Formula & Symmetry & Case & Functional & Result \\
\hline
VTi$_{2}$ZrN$_{4}$ & R$\bar{3}$m & - & PBEsol & E$_{form}$ -1.69 eV atom⁻¹ \\
VMgO$_{3}$ (110) surface & Cmcm & 4.7-Å-thick slab & HSE06 & calculated VBM–CBM gap 3.70 eV \\